First-principles data

| Formula | Case | Method | Remark | Result |
|---|---|---|---|---|
| wurtzite-type GaN with zinc substituted on 4.17% and hafnium on 4.17% of the cation sites | fully relaxed, single Ga44Zn2Hf2N48 SQS, single domain | LDA | the same calculation in r2SCAN+rVV10 missed its lab check | d33 3.4 pm/V; d31 -1.7 pm/V; d15 -3.5 pm/V; d33,f (clamped film, along c) 2.40 pm/V |
| near-interface V_N in a pseudomorphic Al0.5Ga0.5N/GaN(0001) heterostructure | 1.0 Å inside Al0.5Ga0.5N, measured from interface 1 with the Ga-polar (0001) face of GaN, bonded to 1 Al and 3 Ga | HSE06 | one site in one model; a metastable level; this method missed its lab check | position of the vertical +3 → +2 level above the top of the valence band of GaN 1.49 eV; Franck-Condon shift in the final state of the +3 → +2 charge transition 0.99 eV; mass-weighted displacement ΔQ between charge states +3 and +2 3.8 amu^½ Å |
| O3 adsorbed on bare MgO(100) | coverage 0.71 per nm², intact | r2SCAN+rVV10 | the gap nearly closes, so it's sensitive to the cell and method | shortest bond from adsorbate O to surface Mg 2.16 Å; maximum adsorption-induced O–O bond length change 0.032 Å |
| a-InGaZnO4 cooled at a rate of 270 × 10¹² K/s | 24 Zn atoms, quenched structure 7, no defects | r2SCAN | not checked against measurements; a learned potential made the glass | initial-state σ(ΔEB) of Zn 1s across atoms 0.19 eV; most negative deviation of the initial-state zinc 1s binding energy from its mean -0.34 eV; highest initial-state Zn 1s core-level shift (CLS) with respect to the atoms' mean binding energy 0.41 eV |
| W replacing Ga, plus added H, near the interface of an amorphous Al2O3 layer on amorphous InGaZnO4 | in the amorphous InGaZnO4, 0.5 Å away from interface 1 | r2SCAN | one site in one model; one charge is only metastable; the passivant doesn't stay bonded at the defect; includes a wider rearrangement of the stack; the same calculation in HSE06 missed its lab check | +4/+3 CTL referenced to the VBM of amorphous InGaZnO4 3.01 eV |
| the reaction CCHC(C)CHCCHC* → CHCCHC(C)CHC* + C* on Ru(10-11) | - | r2SCAN+rVV10//rev-vdW-DF2 | the same calculation in rev-vdW-DF2 missed its lab check | ETS − EIS, with the adsorbed reactant as initial state 1.16 eV |
| amorphous In-Ga oxide (In:Ga = 3:1) | Ga atom (with a share of the trapped electrons; neighbours O at 1.82, 1.88 and 2.00 Å; H at 1.55 Å; nearest metal Ga at 2.76 Å; 1.55 Å from the defect) at an O vacancy holding one H (charge -1; as H on metal; the missing O was bonded to 1 In and 2 Ga; nearest metals Ga at 1.7 Å, Ga at 1.9 Å, In at 2.0 Å, In at 3.2 Å and Ga at 3.2 Å) | HSE06 on r2SCAN geometries | such values missed their lab check; a learned potential made the glass; it may ionize in a larger cell; metals trap two of the electrons, and in HSE06 such forms are almost never as stable as charge +1 | C_Q(⁷¹Ga) -33.2 MHz; EFG asymmetry parameter η 0.69 |
| a-InGaZnO (In:Ga:Zn = 2:2:1) | In atom (bonded to 6 O at 2.14 to 2.30 Å), quenched structure 1, no defects | HSE06 on r2SCAN geometries | such values missed their lab check, which had only other elements; a learned potential made the glass | nuclear quadrupole interaction constant C_Q(¹¹⁵In) 146 MHz |